Simulation summary

bare Cu(111) versus methylated amorphous SiO2 (a model of SiOCH), with 2.8 Si-CH3 and 1.4 OH per nm², initial uptake of bis(N,N'-diisopropylacetamidinato)cobalt with no inhibitor, P_prec = 10 Pa by transition-state theory on r²SCAN+rVV10 (no better than guessing on published processes) (remark: this method missed its lab check on sticking probabilities; first steps on ideal surfaces, not a film's selectivity; one patch of a glass that a learned potential made; the slab may have a lower form; this approach missed its lab check on selectivity; uptake on Cu(111) may be too high) → log10 of the relative uptake rate on Cu(111) versus SiOCH at 150 °C 0.0, log10 of the relative uptake rate on Cu(111) versus SiOCH at 250 °C 0.4, log10 of the relative uptake rate on Cu(111) versus SiOCH at 350 °C 1.4